Calculations on Li2TaNbO6 in R3 with HSE06 (remark: doubtful: it includes the strain energy of another functional's geometry) yield a mixing enthalpy with respect to R-3 LiNbO3 and R-3 LiTaO3 of 1.156 meV/atom.